First-principles data

Task: estimate the r2SCAN+rVV10 result for a (100) slab of ordered PdSe0.5S1.5 in P21 (slab thickness = 17.3 Å).
Answer: ionization potential 4.87 eV